Computed values

With rSCAN, we obtain for NbCrB8 (C2/m) (remark: doubtful: it includes the strain energy of another functional's geometry) an enthalpy of mixing ΔH_mix from the Immm end members CrB4 and NbB4 of 54.44 meV per atom.